r2SCAN meta-GGA predicts that ordered Ba$_{1.5}$Sr$_{1.5}$Pd$_{2}$ [#38] has an interband imaginary permittivity ε″ at 0.5 eV of 41, an interband imaginary permittivity ε″ at 0.75 eV of 29, an interband imaginary permittivity ε″ at 1 eV of 25, an interband imaginary permittivity ε″ at 1.25 eV of 23, an interband imaginary permittivity ε″ at 1.5 eV of 17 and an interband imaginary permittivity ε″ at 2 eV of 14.
r2SCAN meta-GGA predicts that Mn$_{2}$Si [#194] has an interband imaginary permittivity ε″ at 0.5 eV of 43, an interband imaginary permittivity ε″ at 0.75 eV of 30, an interband imaginary permittivity ε″ at 1 eV of 27, an interband imaginary permittivity ε″ at 1.25 eV of 24, an interband imaginary permittivity ε″ at 1.5 eV of 21 and an interband imaginary permittivity ε″ at 2 eV of 17.